Calculated properties

formula	system	theory	remark	result
fifth transition state in the aqueous cleavage of the Si-N bond of Si(NH2)2F-NHSiH3 (a cluster model of silicon nitride) by water (helped by H2SO4)	3 further explicit waters, etchant at 1 mol/L, its parts already together, associative path; at this point: 2 H transfers	B3LYP-D4/C-PCM	-	Si-N distance (bond to the leaving group) 1.836 Å; magnitude of the imaginary frequency 611 cm-1
clean W(110)	reaction Hf(NMe2)4 → C8H23HfN4* + H* (by C-H scission; Hf(NMe2)4 = tetrakis(dimethylamido)hafnium) at a full inhibitor layer of 3-hexyne (bound by hexyne → C6H9* + ½ H2; 3.4 per nm²), 1.48 nm² cell	r²SCAN+rVV10	an unconfirmed saddle	Bader charge of the reacting W atom at the transition state 0.12 e; Bader charge of the reacting C atom at the transition state 0.58 e; Bader charge of the reacting H atom at the transition state -0.31 e
pristine (110) facet of InP	reaction PH2C(CH3)3(g) → PHC(CH3)3* + H* (dissociative adsorption; PHC(CH3)3 goes to the In atom and H to the P atom) at two top atoms that surface each other across a trough (bare In and bare P), 1.47 nm² cell	HSE06-D3(BJ)//r²SCAN+rVV10	not checked against measurements	adsorption energy before reaction (negative if bound) -1.34 eV; reaction energy (from the separated reactants to the product) -0.78 eV
free-standing (011) slab of monoclinic (P21/c) Hf0.5Zr0.5O2 with 8 cation layers	Hf and Zr in alternate planes, with 5 H2O taken up on each face per 38 Å² cell	r²SCAN+rVV10	not checked against measurements	effective coordination number in cation layer 1 (counted from the surface, mean of both faces) 6.7; effective coordination number in cation layer 2 (counted from the surface, mean of both faces) 6.6; effective coordination number in cation layer 3 (counted from the surface, mean of both faces) 6.7; effective coordination number in cation layer 4 (counted from the surface, mean of both faces) 6.7